DFT results

hexagonal BN, N-on-B antisite adjacent to a Be atom occupying a B lattice site, at the measured lattice, charge 0, spin 1/2, about Cs symmetry, nucleus: B with 3 N at 1.43 to 1.46 Å, 2.48 Å from the atom with the most spin; r²SCAN on HSE06 geometries (remark: in a test radical the isotropic part was over 25% off the all-electron value); isotropic ¹¹B hyperfine coupling constant: -2.85 MHz; b(¹¹B) (A∥ = a + 2b): -1.70 MHz
H-covered 4H-SiC(0001) with one adatom bound to each topmost Si, etch step (*C)3Si• + PF5(g) → (*C)3SiF + PF4(g) (the dangling bond taking F from PF5), 0.98 nm² cell; HSE06-D3(BJ)//r²SCAN+rVV10 with a ωB97M-V cluster correction (remark: not checked against measurements; on the hexagonally stacked one of this polytype's two terraces); adsorption energy E_ads before reaction (negative = exothermic): -0.22 eV; ΣE(isolated products) − ΣE(isolated reactants): -1.16 eV; E(adsorbed products) − E(separated reactants): -1.45 eV; desorption energy of the gas-phase product: 0.28 eV
Sn monomer on monolayer MoTe2; rev-vdW-DF2 (remark: the same calculation in r2SCAN+rVV10 missed its lab check on metal adatoms; functionals disagree on its spin); adatom adsorption energy, E_ads = E(slab+atom) − E(slab) − E(atom): -1.176 eV
one Mn atom on free-standing pristine monolayer WSe2 in the 1H phase, under 6% biaxial tension, at its deepest site; r²SCAN+rVV10; normal distance to the central plane of the 2D layer: 0.01 angstrom; Q_B(Mn): 0.62 e; atomic moment of manganese by Hirshfeld analysis: 2.69 μ_B; total spin moment of the cell: 3 μ_B; nearest-neighbour Mn–W distance: 2.39 angstrom; nearest-neighbour Mn–Se distance: 2.58 angstrom
Si(100)-(2×1) surface with one NH2 and one H per dimer (all NH2 on the same side of the dimer row), etch step (*Si)2(*SiH)Si(NH2) + HF(g) + H2O(g) → (*Si)2SiF(NH2) + *SiH2 + H2O(g) (HF breaking the Si-Si dimer bond, with H2O as the proton's relay), 1.18 nm² cell; rev-vdW-DF2//r²SCAN+rVV10 (remark: r2SCAN+rVV10 missed its lab check on barriers); barrier height ΔE‡ above the adsorbed pre-reaction complex: 1.99 eV
bond-breaking step CH3CH2OH* → CH3CH2O* + H* on chlorine-precovered molybdenum (110), 8.9 Cl nm⁻², 1.12 nm² cell; harmonic transition-state theory on RPBE//rev-vdW-DF2; log10(s_r) at 300 °C, with s_r the reactive sticking coefficient without blocking by the layer: -20.5
atomic Cl adsorbed on Ru(0001) precovered with 15.7 Zn per nm², 1.02 nm² cell; rev-vdW-DF2 (remark: this method missed its lab check on clean surfaces); adsorption energy E_ads (negative = bound): -3.28 eV; adsorption energy difference from the bare surface (positive if weaker): 0.75 eV
amorphous InGaZnO4 with 6.9 OH per nm², band of the symmetric W-O stretch of O bonded to Ga and W (mixed with the Ga-O stretch of O bonded to Ga and W; one mode per cell) at the reacting site after the step O-H* + O-WF5* → (O)2WF4* + HF (earlier: WF6 binds at O-H and loses F as HF), 1.2 nm² cell; r²SCAN+rVV10 (remark: not checked against measurements; one small patch, and a learned potential made the glass; the product may have lower forms); IR band intensity per simulation cell (electric field along the surface normal): 44 km/mol